Crystal	Symmetry	System	Functional	Smallest ħω of the three localized O modes in a rigid host lattice [meV]	O LVM energy (middle of 3 modes, fixed host) [meV]	ħω_max of the three O modes (fixed host) [meV]
zirconium nitride	Fm$\bar{3}$m	O trapped at a vacancy of N, O next to 6 Zr	r2SCAN meta-GGA	44	44	44